Formula, Symmetry, Case, Functional, Remark, Ionization energy [eV], measured
Al3P2As, Pmn21, "(100) surface, 3.9 Å film", RPBE, -, 5.85, -
α-hafnium nitride bromide, -, "isolated sheet, 1 monolayer", optB88-vdW, -, 6.17, -
RbSbF6, R-3, "(11-20) surface, 15.5 Å film", HSEsol, -, 11.49, -
ZrAsBr, #156, "isolated sheet, thickness of 3 layers", r2SCAN meta-GGA, doubtful, 3.84, -
Mg2SnO4, Pbam, "(100) surface, 10.4 Å film", PBEsol+D3, -, 6.47, -
CdZnSeTe, #160, "(11-20) slab, 10.5 Å thin film", DFT (PBE), -, 5.19, -
CdZnTe2, -, "(110) film, about 9 Å thick, with S for the outermost Te", revPBE, -, 5.40, -
wurtzite aluminium nitride, -, "(10-10) slab, 13.5 Å thin film", HSE06@PBE, -, 6.56, "AlN (P63mc): ionisation energy = 9.5 eV (air-exposed epitaxial film, unchanged after sputter and anneal, synchrotron ARUPS)"
InAlAsSb, #156, "(11-20) slab, 8.6 Å thin film", r2SCAN meta-GGA, -, 5.31, -
Pt4S4TeSe3, -, isolated sheet, r2SCAN meta-GGA, doubtful, 6.58, -
InAgTe2, #113, "(100) slab, 3.7 Å thin film", r2SCAN meta-GGA, -, 5.22, -
Al5P2As3, #160, "(11-20) slab, 4.0 Å thin film", AM05, -, 5.66, -